Compound; Space group; Theory; Remark; ΔE_mix vs. R-3m KReF6 and R-3m KMnF6 [meV/atom]
K2MnReF12; R-3m; r2SCAN meta-GGA; doubtful; -92.52